Computed values

At the PBE level, a 2D slab of HfO2 shows a hole mass (harmonic mean over directions) of 1.653 m_e. According to PBEsol, Ti2PbBaO6 in Pmm2, orthorhombic (+1.5% (001) biaxial strain) has a hole mass (harmonic mean over directions) of 0.944 m_e, an energy relative to the unstrained cell of 4.249 meV/atom and a mean in-plane stress, positive in tension of 3.724 GPa. At the PBE+D3(BJ) level, BiSbSe3 in R3m, rhombohedral ([11-20] axis strained by -1.5%, remaining dimensions unchanged) shows an energy relative to the unstrained cell of 1.796 meV/atom and a uniaxial stress, positive in tension of -1.405 GPa. According to MACE-MPA-0 (machine-learned potential), NaK3Te2O6 in P-3, trigonal (-1.2% (0001) biaxial strain) has a volume of 19 Å³ per atom. At the PBE+D3(BJ) level, TaBiC2 in P63mc, hexagonal (remark: without LO-TO splitting) shows a highest zone-center phonon frequency of 743 cm⁻¹. According to PBE+D3(BJ), CsGaTe2 in C2/c has a hole mass (harmonic mean over directions) of 0.722 m_e. According to LDA, beta-Sn3N4 has a formation energy of 0.0 eV per atom. At the r2SCAN level, Sn2Mn5ScC2 in I4/mmm, tetragonal (remark: doubtful: it includes the strain energy of another functional's geometry) shows a formation energy of -0.2 eV per atom. According to r2SCAN, MoB-type WB (under uniaxial strain of -1.5% in the [001] direction) has a density of states within about 0.2 eV of the Fermi level of 0.282 states/eV per atom, an energy relative to the unstrained cell of 3.792 meV/atom and a uniaxial stress, positive in tension of -7.804 GPa. At the PBEsol level, Pt2MoSi3 in Pmc21, orthorhombic ([001] axis strained by -1.5%, remaining dimensions unchanged) shows a density of states within about 0.4 eV of the Fermi level of 0.202 states/eV per atom, an energy relative to the unstrained cell of 4.289 meV/atom and a uniaxial stress, positive in tension of -6.195 GPa. At the LDA level, Pb2Ti3S2 in R-3m, rhombohedral (remark: without LO-TO splitting) shows a highest zone-center phonon frequency of 448 cm⁻¹. According to r2SCAN, TiAl2SrO6 in R32, rhombohedral (6 GPa) has a change in volume of -3.197 %. At the MACE-MPA-0 (machine-learned potential) level, Zn2MgTe3 in P63mc, hexagonal shows a lowest optical phonon at the zone centre (negative if imaginary) of 22.30 cm⁻¹. At the r2SCAN level, ZnCdSe2 in P3m1, trigonal shows a mean electron effective mass of 0.11 electron masses. According to HSE06@PBE, a 2D slab of BiSnSbSe4 (remark: doubtful) has an ionization potential of 5.5 eV. According to HSEsol, BiCl3 in Pm-3m, cubic (+2% (001) biaxial strain) has a computed smallest direct gap of 1.617 eV.